{"compound": "Li2MgZnP2", "space_group": "P-4m2", "method": "r2SCANh", "formation energy [eV/atom]": -0.78}
{"compound": "NdPd6Pb", "space_group": "P4/mmm", "method": "r2SCAN", "remark": "4f moments left out", "magnetic moment [μB/atom]": 0.00}
{"compound": "Pu2O2S", "space_group": "P-3m1", "method": "r2SCAN", "shear modulus [GPa]": 45, "Young's modulus [GPa]": 118}
{"compound": "Li2SrTe2", "space_group": "I4/mmm", "method": "PBE", "volume [Å³/atom]": 27.0}
{"compound": "CsCr2F11", "space_group": "I222", "method": "r2SCAN+U", "volume [Å³/atom]": 16.9}
{"compound": "K2BiBr6", "space_group": "P2_1/c", "method": "r2SCAN+rVV10", "magnetic moment [μB/atom]": 0.00}
{"compound": "MnAlO3(OH)", "space_group": "Pmn2_1", "method": "r2SCAN+U", "largest atomic moment [μB]": 2.55, "magnetisation [T]": 0.00, "lead of parallel spins over the best other order [meV per magnetic atom]": -15}
{"compound": "Ti6AlGe", "space_group": "P4/mmm", "method": "r2SCAN", "density [g/cm³]": 4.95, "energy above competing phases [meV/atom]": 67, "cohesive energy [eV/atom]": 4.78, "states at Fermi level [per eV per atom]": 0.83}
{"compound": "Sc2Co", "space_group": "I4/mcm", "method": "r2SCAN", "density [g/cm³]": 4.40, "states at Fermi level [per eV per atom]": 1.04}
{"compound": "Rb3BiV2O8", "space_group": "P-3m1", "method": "r2SCAN", "magnetic moment [μB/atom]": 0.00}
{"compound": "barium cuprate (BaCuO2)", "space_group": "Cmcm", "method": "r2SCAN", "density [g/cm³]": 5.87, "energy above competing phases [meV/atom]": -26, "cohesive energy [eV/atom]": 4.77}
{"compound": "Na2UF6", "space_group": "Immm", "method": "r2SCAN+U", "magnetic moment [μB/atom]": 0.00}
{"compound": "SrZnSbH", "space_group": "P3m1", "method": "r2SCAN", "magnetic moment [μB/atom]": 0.00}
{"compound": "AuVF6", "space_group": "P2/m", "method": "r2SCAN+U", "calculated band gap [eV]": 0.52}
{"compound": "MnO(SO4)·H2O", "space_group": "C2/m", "method": "r2SCAN", "largest atomic moment [μB]": 2.03, "magnetisation [T]": 0.00, "lead of parallel spins over the best other order [meV per magnetic atom]": -297}
{"compound": "Hf2Zr2Cu3", "space_group": "P6/mmm", "method": "r2SCAN", "density [g/cm³]": 9.95, "cohesive energy [eV/atom]": 5.17, "states at Fermi level [per eV per atom]": 1.003}